Calculated properties

| crystal | space group | system | method | remark | result |
|---|---|---|---|---|---|
| NbRuP | Pnma | dilute solid solution of silicon | DFT-r2SCAN | it replaces P | heat of solution at saturation -0.19 eV; change of volume 1.9 Å³ per solute atom |
| Li3SrMnN3(0001) surface | R-3 | outermost layer 3 Li, subsurface 3 N, from the bulk band edges | DFT-r2SCAN | - | ionization potential 2.47 eV |
| beta-Ga2O3 | - | substitutional C on the O site neighboring substitutional Li on the Ga site (CO–LiGa) | PBE0 | C_O–Li_Ga(-1) has rearranged away from the named sites; C_O–Li_Ga(-2) has rearranged away from the named sites | transition level above valence band (-1/-2) 4.05 eV |
| orthorhombic BiSbSe3 | Pnma | vacant Bi site (VBi) | r2SCAN+rVV10 with HSE06 band edges | further charges may be stable | transition level above valence band (+1/-3) 0.67 eV; transition level below conduction band (+1/-3) 0.67 eV |
| InP1−xSbx (x = 0.889) | F-43m | disordered solid solution | r2SCAN+rVV10 | - | mean nearest neighbour distances (In–P) 2.60 Å; mean nearest neighbour distances (In–Sb) 2.82 Å |
| Cd2B2O5 | P-1 | substitutional Mn on the Cd site (MnCd) | DFT-HSE06 | - | transition level above valence band (+2/+1) 0.23 eV; transition level below conduction band (+2/+1) 4.13 eV; transition level above valence band (+1/0) 1.87 eV; transition level below conduction band (+1/0) 2.49 eV |
| Ba3SiO5 | I4/mcm | Ba vacancy (Va_Ba) diffusion, ion charge: 2, path: the easiest | HSE06 on a learned potential's paths | - | migration barrier 1.14 eV |
| CaAg2SiSe4 | I222 | substitutional P on the Si site (PSi), growth conditions giving the lowest defect formation energy | r2SCAN+rVV10 with HSE06 band edges | - | formation energy with Fermi level at valence band top (charge +1) 1.07 eV; formation energy with Fermi level at valence band top (charge 0) 1.35 eV; formation energy with Fermi level at valence band top (charge -1) 1.38 eV |